Simulation summary

At the r2SCAN+rVV10 level, CuI (space group P-3m1) shows a formation energy of -0.18 eV per atom. As measured, CuI (marshite, F-43m) has a formation enthalpy of -67.8 kJ/mol (298 K).